Calculated properties

compound  symmetry  functional  calculated smallest valence-to-conduction band gap at the same k-point [eV]
Ca₂C₃  Pnnm, No. 58  vdW-DF3-opt1  1.893